Computed values

| Compound | Space group | Functional | Result |
|---|---|---|---|
| BaLa2Ru | Pmmn | r²SCAN | ruthenium 4d occupation number per atom 7.4; occupied Ru 4d band center relative to the Fermi level -2.20 eV |
| tetragonal NbNa₂CsO₄ | I4̄2m, #121 | r²SCAN | cesium 5p occupation number per atom 5.9; occupied Cs 5p band center relative to the valence band maximum -6.12 eV; niobium 4d occupation number per atom 2.7; occupied Nb 4d band center relative to the valence band maximum -2.27 eV; oxygen 2p occupation number per atom 5.0; occupied O 2p band center relative to the valence band maximum -1.15 eV |
| tetragonal Ga₂ScSi | P4/mmm, #123 | r²SCAN | silicon 3p occupation number per atom 2.6; occupied Si 3p band center relative to the Fermi level -3.78 eV |
| TiMoCrMn | F-43m | r²SCAN | titanium 3d occupation number per atom 2.9; occupied Ti 3d band center relative to the Fermi level -1.85 eV; molybdenum 4d occupation number per atom 5.3; occupied Mo 4d band center relative to the Fermi level -2.70 eV; chromium 3d occupation number per atom 5.2; occupied Cr 3d band center relative to the Fermi level -1.69 eV |
| orthorhombic GaZn₇Cu₅ | Imm2, #44 | r²SCAN | copper 3d occupation number per atom 9.8; occupied Cu 3d band center relative to the Fermi level -3.70 eV; zinc 3d occupation number per atom 10; occupied Zn 3d band center relative to the Fermi level -7.86 eV; gallium 4s occupation number per atom 1.5; occupied Ga 4s band center relative to the Fermi level -6.58 eV |
| orthorhombic In₅Au₃Ba₂ | Ibam, #72 | r²SCAN | barium 5p occupation number per atom 6.0; occupied Ba 5p band center relative to the Fermi level -13.75 eV; gold 5d occupation number per atom 9.7; occupied Au 5d band center relative to the Fermi level -4.63 eV; indium 5s occupation number per atom 1.3; occupied In 5s band center relative to the Fermi level -5.39 eV |
| orthorhombic MoTiB₂ | Amm2, #38 | r²SCAN | titanium 3d occupation number per atom 2.8; occupied Ti 3d band center relative to the Fermi level -2.59 eV; molybdenum 4d occupation number per atom 5.2; occupied Mo 4d band center relative to the Fermi level -3.18 eV; boron 2p occupation number per atom 2.5; occupied B 2p band center relative to the Fermi level -4.49 eV |
| tetragonal PtNi₃Sr₂Ge₄ | P4̄m2, #115 | r²SCAN | germanium 4p occupation number per atom 3.2; occupied Ge 4p band center relative to the Fermi level -3.18 eV |